Calculated properties

AlN(10-10) surface with each top-layer Al capped by one NH2 and each top-layer N by one H, gain peak (mostly the less bonded N-H stretch of hydrogen-bonded NH2 bonded to Al) in the infrared difference spectrum (after less before, reacting groups only, field normal to the surface, 20 cm-1 line width) of the step N-H* + SiMe3(NMe2) → N-SiMe3* + HNMe2, 0.9 nm² supercell
functional: r2SCAN+rVV10
remark: not checked against measurements; the product may have lower forms
infrared intensity gained (per cell, as that of one line of the same height): 6.4 km/mol

(110) silicon with HfO2 over an interlayer of SiO2, Si atom (bonded to 3 Si at 2.37 to 2.39 Å; 3.8 Å from the defect's centre; 0.3 Å into the Si from the Si/SiO2 interface at the channel's lower face) at interstitial H (charge -1; 2.3 Å into the amorphous SiO2 from the SiO2/HfO2 interface nearest the channel's lower face) in a stack
functional: PBEsol ΔSCF on HSE06 geometries
remark: atoms' shifts narrowly missed their lab check; one small model of the interface; a bond of the stack has broken; the frozen core made Si's shifts 12% too large in test molecules
core-level Si 2p binding-energy shift (relative to the same atom without the defect): -1.26 eV
initial-state part of the Si 2p shift (relative to the same atom without the defect): -0.98 eV
final-state (screening) part of the Si 2p shift (relative to the same atom without the defect): -0.28 eV